{"formula": "N_Ru in Ru(10-11) (site depth 2.3 Å)", "case": "N relaxes off the site", "xc": "rev-vdW-DF2", "height of N above the clean surface's top atoms [Å]": -1.17, "displacement of N from the lattice site [Å]": 1.31, "distance from N to the nearest Ru [Å]": 1.92, "Bader charge of N [e]": -0.84, "largest displacement of a host atom [Å]": 0.28}